Simulation summary

According to r²SCAN+rVV10, layered hexagonal AlN alloyed with Mg and Ta (16.7% and 8.33% of the cation sublattice, respectively), flat layers imposed (clamped to the wurtzite phase's (0001) plane at +2% biaxial strain, one quasi-random Al36Mg8Ta4N48 cell) (remark: not checked against measurements) has an a-axis lattice parameter of 3.243 Å and a c-axis lattice parameter of 4.335 Å. At the r²SCAN+rVV10//rev-vdW-DF2 level, the reaction Ru(tmm)(CO)3* → Ru(CO)3* + tmm* on Ru(0001) precovered with 10.1 H per nm² (1.59 nm² cell, tmm: trimethylenemethane) (remark: the same calculation in rev-vdW-DF2 missed its lab check on clean surfaces' barriers; the search may have missed a lower arrangement of the layer; DFT didn't follow the whole path) shows an ETS relative to the gas-phase reactant of -2.81 eV. At the harmonic transition-state theory on r²SCAN+rVV10//rev-vdW-DF2 level, SiH3Cl(a) → SiH2Cl(a) + H(a) on the Mo(111) facet (remark: the same calculation in rev-vdW-DF2 missed its lab check on barriers; it probably has a faster way to split) shows a log10 of the rate constant of the forward reaction in s⁻¹ at 200 °C of 12.8, a log10 of the rate constant of the forward reaction in s⁻¹ at 300 °C of 12.9, a log10 of the rate constant of the forward reaction in s⁻¹ at 400 °C of 12.9, a log10 of the reverse rate constant in s⁻¹ at 300 °C, per site at unit coverages of -2.4 and a log₁₀ of the surface reaction probability per collision from the gas phase at 300 °C of 0.0. According to RPBE on r²SCAN+rVV10 geometries, lone molybdenum atom on a free-standing one-layer 1T-PtSe2 membrane with two Se vacancies, one in each face and as near each other as possible (remark: the same calculation in r2SCAN+rVV10 missed its lab check; may not be converged) has a ΔETS for atom permeation, referenced to the gas-phase atom of -3.51 eV and an energy of the penetration transition state referenced to the adatom on the pristine sheet of -2.35 eV. According to PBE0-D3(BJ), the gas-phase reaction Nb(NMe2)5 → NbH(NMe2)4 + MeN=CH2 (remark: not checked against measurements; the saddle lies below the separated products) has a one-step activation enthalpy at 298 K of 156.5 kJ mol⁻¹ and a one-step activation entropy at 298 K and 1 bar of 4 J/(mol K). At the r²SCAN+rVV10 level, the reaction In-O + H2O → In-OH + H-O of one molecule with one In-O bond in amorphous In2O3 (at one 2.02 Å bond picked for a low transition state, with the attacked In bonded to 6 O, and the leaving O to 3 In at angles of 98° and 138° to the bond, with the molecule beside it, before it reacts) (remark: a learned potential made the glass; other bonds change too) shows a Bader charge on the attacked In atom of 1.92 e, a Bader charge q(O) of the leaving atom of -1.27 e, a QTAIM charge of the molecule's O atom of -1.32 e and a partial charge (Bader) on the transferred H of 0.63 e. According to PBE0-D3(BJ), the gas-phase reaction Ru(hfac)2(CO)2 + NH3 → Ru(NH2)(hfac)(CO)2 + Hhfac (hfac: hexafluoroacetylacetonato) (remark: not checked against measurements) has an enthalpy of reaction at 298 K of 136.3 kJ mol⁻¹ and a ΔS_rxn at 298 K and 1 bar of 68 J/(mol K). At the HSE06 on r²SCAN+rVV10 geometries level, a free-standing (100) film of 6 cation layers cut from antipolar orthorhombic (Pbca) HfO2 (indexed on a 10.0 × 5.2 × 5.0 Å cell, with 1 × (O replaced by NH) on each face per 26 Å² cell) (remark: not checked against measurements; sensitive to the arrangement of H; the k-mesh can miss a band edge) shows an ionization energy averaged over both surfaces of 6.32 eV, an electron affinity referenced to the mean vacuum level of the two surfaces of 2.09 eV and a theoretical band-gap energy (counting any surface states) of 4.22 eV. At the r²SCAN on r²SCAN+rVV10 geometries level, a surface Ta atom (bonded to 5 N, and to O of the adsorbate; 0.6 Å below the adsorbate-free surface's top heavy atom) beside intact adsorbed MeOH on clean, distorted cubic TaN(100) surface (coverage 0.65 per nm²) (remark: the thin slab distorts; the surface is metastable, as it has a lower form) shows a ground-state QTAIM charge of Ta of 1.84 e and a QTAIM charge of Ta in the presence of the core hole, including the hole's charge of 1.34 e. According to ωB97X-D3(BJ), the initial complex of WCl5 with SiH2I2 on the gas-phase ligand-exchange pathway to WCl4I + SiH2ClI (doublet) has a molar entropy at 298 K and 1 bar referenced to the isolated reactants of -165.2 J/(mol K), a sum of Hirshfeld atomic charges Σq over the fragment from reactant 1 of -0.21 e and an excess of spin-up over spin-down electrons on the first reactant's atoms of 0.99. According to r²SCAN+rVV10 with HSE06 band edges, tungsten incorporated on the indium sublattice in indium(III) phosphide (in the growth that favours it most, with chemical potentials relative to the elements of -0.48 eV for W and -0.32 eV for In) (remark: not checked against measurements) has a charge-state +2 formation energy (EF at the VB maximum) of 1.79 eV, a charge-state +1 formation energy (EF at the VB maximum) of 1.82 eV, a charge-state 0 formation energy (EF at the VB maximum) of 2.97 eV, a charge-state -1 formation energy (EF at the VB maximum) of 4.45 eV, a charge-state -2 formation energy (EF at the VB maximum) of 6.52 eV and an energy of defect formation with the Fermi level at the gap centre of 2.53 eV. According to harmonic transition-state theory on RPBE//rev-vdW-DF2, CH3CH2C(O)CHCCHCH(a) → CH3CH2C(O)CHCCHC(a) + H(a) on the Ir(211) facet has a log10 of the rate constant of the forward reaction in s⁻¹ at 200 °C of 4.4, a log10 of the rate constant of the forward reaction in s⁻¹ at 300 °C of 6.0, a log10 of the rate constant of the forward reaction in s⁻¹ at 400 °C of 7.1 and a log10 of the reverse rate constant in s⁻¹ at 300 °C, per site at unit coverages of 2.7. According to harmonic transition-state theory on r²SCAN+rVV10//rev-vdW-DF2, the reaction Ti(N(CH3)2)3(Cp)* → Ti(cyclo[CCHCHCHCH])(N(CH3)2)3* + H* on Al-terminated γ-TiAl(110) (remark: the same calculation in rev-vdW-DF2 missed its lab check on barriers; the energy of spin polarization is rev-vdW-DF2's; the slab's lower magnetic state isn't used) has a log10 of the rate constant of the forward reaction in s⁻¹ at 200 °C of 1.6, a log10 of the rate constant of the forward reaction in s⁻¹ at 300 °C of 3.5, a log10 of the rate constant of the forward reaction in s⁻¹ at 400 °C of 4.9, a log10 of the reverse rate constant in s⁻¹ at 300 °C, per site at unit coverages of -1.6 and a log₁₀ of the surface reaction probability per collision from the gas phase at 300 °C of -7.5. According to rev-vdW-DF2, SiH adsorbed on the Co/Si-terminated CoSi(100) surface has a net atoms-in-molecules (AIM) charge of the adsorbate of 0.08 e, a ΔΦ (after minus before adsorption) at one adsorbate per 1.17 nm² of 0.18 eV and a maximum harmonic vibrational wavenumber of the adsorbate of 1578 cm-1. At the rev-vdW-DF2//r²SCAN+rVV10 level, AlMe2Cl adsorbed on β-Si3N4(0001) with 6.0 NH2 and 6.0 NH per nm² (coverage 0.67 per nm², intact) (remark: not checked against measurements; counts from the monomer, though the vapour can be largely dimers) shows an energy of adsorption, negative when adsorption is favorable of -1.60 eV. At the dielectric-dependent range-separated hybrid r²SCAN level, an adatom of H on free-standing monolayer PdSe2 (pentagonal) shows a stable charge state at midgap Fermi level of 0.00 e, a highest stable charge state of 1 e and a stable charge state, min. of -1 e. According to RPBE//r²SCAN+rVV10, the reaction C4H9S* + H2 → BuSH + H* at a full inhibitor layer of butanethiol (bound by BuSH → C4H9S* + ½ H2; 5.6 per nm²) on bare (100) face of TiN (1.78 nm² cell) (remark: r2SCAN+rVV10 missed its lab check on layers' densities and losses; a higher saddle may lie on the way; an unconfirmed saddle) has an apparent activation energy relative to the separated reactants of 1.28 eV and a largest step barrier relative to a minimum on the path of 0.19 eV. According to PBEsol (partly with r²SCAN force constants) + T-matrix and Boltzmann transport, an interstitial boron atom in aluminium nitride (charge +3, no free-carrier scattering, 1e20 defects/cm³) (remark: the same calculation in r2SCAN missed its lab check on dopants that give free carriers; the defect's scattering is probably a little low; from a small supercell, whose images affect the defect strongly) has a κ_lat perpendicular to c at room temperature of 119 W m-1 K-1 and a phonon thermal conductivity parallel to the c-axis at room temperature of 117 W m-1 K-1. At the transition-state theory on ωB97M-V//PBE0-D3(BJ) level, the gas-phase reaction SiMeCl3 + NH3 → SiMeCl2(NH2) + HCl (remark: not checked against measurements; the barrier from the reactants' complex may be much higher) shows a log10 of the pseudo-first-order rate coefficient (s⁻¹) at 200 °C under 100 Pa of the co-reactant of -3.7, a log10 of the pseudo-first-order rate coefficient (s⁻¹) at 300 °C under 100 Pa of the co-reactant of -2.6 and a log10 of the pseudo-first-order rate coefficient (s⁻¹) at 400 °C under 100 Pa of the co-reactant of -1.9. At the B2GP-PLYP-D3(BJ)//ωB97X-D3(BJ) level, the reaction CFCl2(g) → CFCl(g) + Cl(g) (remark: not checked against measurements) shows a bond dissociation energy (BDE) at 0 K of 2.56 eV. At the r²SCAN-D4//ωB97X-D3(BJ) level, the gas-phase ion-pair formation e⁻ + RhF(NH2) → RhF⁺ + NH2⁻ + e⁻ (remark: not checked against measurements; a ground state's spin is unsure) shows a 0 K thermochemical threshold energy of 11.44 eV. According to LAK ΔSCF on r²SCAN geometries, an O atom (neighbours Zn at 1.84 Å (which has 3 O), Zn at 1.96 Å (4 O), Zn at 1.99 Å (3 O), Zn at 2.03 Å (4 O); 1.88 Å from the defect) at an O vacancy (charge 0; the missing O was bonded to 1 In and 4 Zn; nearest metals Zn at 1.7 Å, Zn at 1.7 Å, In at 2.3 Å, Zn at 2.3 Å and Zn at 2.4 Å) in amorphous In-Zn mixed oxide with a molar In-to-Zn ratio of 1:5 (remark: not checked against measurements; a learned potential made the glass; it may ionize in a larger cell) has an EB(O 1s) − ⟨EB(O 1s, defect-free film)⟩ of 0.13 eV. According to scalar-relativistic LDA, an isolated pair of neutral Sc and Mo atoms (lowest electronic state found, relative to the separate atoms) (remark: not checked against measurements) has a two-body interaction energy at 1.2 Å separation of 38.24 eV, a two-body interaction energy at 1.3 Å separation of 21.39 eV, a two-body interaction energy at 1.4 Å separation of 10.74 eV, a two-body interaction energy at 1.5 Å separation of 4.211 eV, a two-body interaction energy at 1.6 Å separation of 0.447 eV and a two-body interaction energy at 1.8 Å separation of -2.982 eV. According to LAK on r²SCAN geometries, a Ga atom (bonded to 5 O; 3.91 Å from the defect) at an O vacancy holding one H (charge +1; as H on metal; the missing O was bonded to 3 Ga; nearest metals Ga at 1.8 Å, Ga at 1.8 Å, Ga at 2.2 Å, Ga at 3.5 Å and Ga at 3.9 Å) in amorphous In-Ga mixed oxide with a molar In-to-Ga ratio of 1:5 (remark: such values missed their lab check; a learned potential made the glass) has a gallium-71 quadrupolar coupling C_Q of -9.8 MHz.